Task: estimate the HSE result for Cs3AgAu2Sb2 (No. 12).
Answer: theoretical minimum direct band gap 1.79 eV, mass per unit volume 6.16 g/cm³ and energy relative to competing phases -23 meV/atom

Q: What does GGA-PBE give for α-Bi2O3?
A: The total magnetic moment per atom is 0.0 μB/atom.

Task: estimate the HSE result for GeAsSe (No. 17).
Answer: theoretical energy gap 2.1 eV

Q: What does r²SCAN give for ZrW2 (Fd-3m)?
A: The G-modulus is 93 GPa and the modulus of elasticity is 245 GPa.

Task: estimate the r²SCAN result for LiCrTe2 (No. 227).
Answer: frozen-geometry energy gain of ferromagnetic over antiparallel order 20.8 meV per magnetic atom, Δ(E_↑↓ − E_↑↑) per 1% increase in cell volume 0.70 meV per magnetic atom, (V_↑↑ − V_↑↓)/V_↑↓ 0.28 % and ratio of magnetic moment magnitudes, parallel to antiparallel spin order 1.01

Task: estimate the r²SCAN result for LiY4MgCo4 (P4/mbm).
Answer: maximum local moment m_max 1.57 Bohr magnetons, J_s 0.00 T, absolute spin polarisation at the Fermi level 0.0 % and lowest energy among non-FM spin configurations, referenced to FM -7 meV per magnetic atom

Task: estimate the r²SCAN result for CaSnN2 (No. 122).
Answer: mass per unit volume 4.91 g/cm³ and cohesive energy 4.29 eV/atom

Q: What does r²SCAN+rVV10 give for TiCuGe (No. 62)?
A: The volume is 14 Å3/atom.

Q: What does HSE give for LaOF (No. 189)?
A: The theoretical minimum direct band gap is 4.38 eV.

Task: estimate the r²SCAN result for BaUS3 (No. 62).
Answer: formation energy per atom -2.1 eV/atom

Q: What does r²SCAN give for YZnSi (I-4m2)?
A: The volume is 20 Å3/atom.

Q: What does r²SCAN give for LiMgAlF6 (No. 146)?
A: The G-modulus is 51.9 GPa and the modulus of elasticity is 125 GPa.

Task: estimate the rev-vdW-DF2 result for Sn6As2Te3 (No. 166).
Answer: total magnetic moment per atom 0.0 μB/atom

Q: What does r²SCAN give for V2NiH6 (No. 71)?
A: The total magnetic moment per atom is 0.0 μB/atom.

Task: estimate the r²SCAN+U result for Mg2CrF6 (No. 10).
Answer: volume 13 Å3/atom

Q: What does GGA-PBE give for AgLaO2 (No. 166)?
A: The mass per unit volume is 5.86 g/cm³, the energy relative to competing phases is -22 meV/atom and the cohesive energy is 5.45 eV/atom.

Task: estimate the PBEsol+U result for LiNiO2 (No. 14).
Answer: static ε_r 21

Task: estimate the r²SCAN result for YbHfO3 (No. 62).
Answer: theoretical minimum direct band gap 0.75 eV

Q: What does GGA-PBE give for Cs2NaCoCl6 (No. 225)?
A: The mass per unit volume is 3.37 g/cm³, the energy relative to competing phases is 11 meV/atom and the cohesive energy is 3.05 eV/atom.

Q: What does HSE give for CaZrGeO5 (No. 2)?
A: The theoretical minimum direct band gap is 5.68 eV.

Q: What does r²SCAN+U give for GeVBr2Cl2 (No. 24)?
A: The mass per unit volume is 3.51 g/cm³.

Q: What does r²SCAN+U give for LiMnF4 (No. 2)?
A: The mass per unit volume is 2.34 g/cm³ and the energy relative to competing phases is 60 meV/atom.

Task: estimate the r²SCAN+U+rVV10 result for Cs2VI2Cl3 (No. 65).
Answer: total magnetic moment per atom 0.0 μB/atom

Task: estimate the r²SCAN+rVV10 result for LiPb2O2Cl (Cmc21).
Answer: total magnetic moment per atom 0.0 μB/atom